DFT results

1. trigonal Al2W3(PO4)2S6 (P321, No. 150): r2SCAN+rVV10 net spin moment 0.00 μ_B/atom
2. La2TaNbO2N4 (Pmn21): HSE06 net spin moment 0.00 μ_B/atom
3. tetragonal Nb8InSb (P4/mmm, No. 123): r2SCAN net spin moment 0.00 μ_B/atom
4. monoclinic ordered K0.5Na0.5In0.25Al0.75BiSb3 (Pm, No. 6): r2SCAN+rVV10 net spin moment 0.00 μ_B/atom
5. orthorhombic MgSnN2 (magnesium tin nitride) (Pbam, No. 55): HSE06 net spin moment 0.00 μ_B/atom
6. orthorhombic Tl2Sb2O(PO4)2 (P21212, No. 18): r2SCAN net spin moment 0.00 μ_B/atom
7. trigonal YSc2N3 (P-3m1, No. 164): r2SCAN net spin moment 0.00 μ_B/atom
8. RbInSb4 (C2): r2SCAN+rVV10 net spin moment 0.00 μ_B/atom